Calculated properties

r2SCAN meta-GGA gives the (1-21) surface of Tm13In2 (P-1) a surface energy γ of 1.10 J/m2.